{"formula": "a-Hf24Ta8O68", "xc": "DFT (r2SCAN)", "remark": "a learned potential made the glass", "total dielectric constant (electronic + ionic)": 19.4}
{"formula": "a-SiC0.145N0.06 (density 2.417 g/cm³)", "xc": "DFT (r2SCAN)", "remark": "a learned potential made the glass", "total dielectric constant (electronic + ionic)": 15.0}
{"formula": "a-GeSiTe (atomic ratio Ge:Si:Te = 21:40:39)", "xc": "DFT (r2SCAN)", "remark": "a learned potential made the glass", "total dielectric constant (electronic + ionic)": 16.5}
{"formula": "a-Si–Al–O–N (40.6 at.% Si, 2.1 at.% Al, 2.9 at.% O and 54.4 at.% N)", "xc": "DFT (r2SCAN)", "remark": "a learned potential made the glass", "total dielectric constant (electronic + ionic)": 9.05}
{"formula": "amorphous B61Y39 oxide", "xc": "DFT (r2SCAN)", "remark": "a learned potential made the glass", "total dielectric constant (electronic + ionic)": 9.96}
{"formula": "a-SiB0.857C (density 2.308 g/cm³)", "xc": "DFT (r2SCAN)", "remark": "a learned potential made the glass", "total dielectric constant (electronic + ionic)": 14.0}
{"formula": "amorphous Ga54In46 oxide", "xc": "DFT (r2SCAN)", "remark": "a learned potential made the glass", "total dielectric constant (electronic + ionic)": 13.3}
{"formula": "a-AsSbSe (atomic ratio As:Sb:Se = 27:20:53)", "xc": "DFT (r2SCAN)", "remark": "a learned potential made the glass", "total dielectric constant (electronic + ionic)": 18.0}
{"formula": "a-Hf27.3Ta4La1.6O67.1", "xc": "DFT (r2SCAN)", "remark": "a learned potential made the glass", "total dielectric constant (electronic + ionic)": 20.0}
{"formula": "a-Ta15.7Ti9.8Hf5.2O69.3", "xc": "DFT (r2SCAN)", "remark": "a learned potential made the glass", "total dielectric constant (electronic + ionic)": 20.0}
{"formula": "a-Si23.2Ti8.4B2O66.3", "xc": "DFT (r2SCAN)", "remark": "a learned potential made the glass", "total dielectric constant (electronic + ionic)": 5.81}
{"formula": "a-Hf29.4La4.8O65.9", "xc": "DFT (r2SCAN)", "remark": "a learned potential made the glass", "total dielectric constant (electronic + ionic)": 18.5}
{"formula": "a-GeSbSe (atomic ratio Ge:Sb:Se = 10:46:44)", "xc": "DFT (r2SCAN)", "remark": "a learned potential made the glass", "total dielectric constant (electronic + ionic)": 25.3}
{"formula": "amorphous Hf50Lu50 oxide", "xc": "DFT (r2SCAN)", "remark": "a learned potential made the glass", "total dielectric constant (electronic + ionic)": 15.0}
{"formula": "amorphous Zr50Hf30La20 oxide", "xc": "DFT (r2SCAN)", "remark": "a learned potential made the glass", "total dielectric constant (electronic + ionic)": 25.0}
{"formula": "a-Al–Si–O–N (18.7 at.% Al, 18.7 at.% Si, 57 at.% O and 5.6 at.% N)", "xc": "DFT (r2SCAN)", "remark": "a learned potential made the glass", "total dielectric constant (electronic + ionic)": 6.63}
{"formula": "a-Si16.5Y11.4Al8.8O63.3", "xc": "DFT (r2SCAN)", "remark": "a learned potential made the glass", "total dielectric constant (electronic + ionic)": 8.92}
{"formula": "amorphous Si94Y6 oxynitride with 35% N", "xc": "DFT (r2SCAN)", "remark": "a learned potential made the glass", "total dielectric constant (electronic + ionic)": 6.28}
{"formula": "amorphous Al32La31Si25Zr12 oxide", "xc": "DFT (r2SCAN)", "remark": "a learned potential made the glass", "total dielectric constant (electronic + ionic)": 13.9}
{"formula": "a-Si–Al–Ca–O–N (20.8 at.% Si, 13.4 at.% Al, 5.1 at.% Ca, 48.6 at.% O and 12.1 at.% N)", "xc": "DFT (r2SCAN)", "remark": "a learned potential made the glass", "total dielectric constant (electronic + ionic)": 7.20}
{"formula": "amorphous Zr61Nb39 oxide", "xc": "DFT (r2SCAN)", "remark": "a learned potential made the glass", "total dielectric constant (electronic + ionic)": 23.9}
{"formula": "a-Si21.7Ga13.9O64.3", "xc": "DFT (r2SCAN)", "remark": "a learned potential made the glass", "total dielectric constant (electronic + ionic)": 5.66}
{"formula": "amorphous P9Se91", "xc": "DFT (r2SCAN)", "remark": "a learned potential made the glass", "total dielectric constant (electronic + ionic)": 9.25}
{"formula": "amorphous Ti73Pb27 oxide", "xc": "DFT (r2SCAN)", "remark": "a learned potential made the glass", "total dielectric constant (electronic + ionic)": 30.1}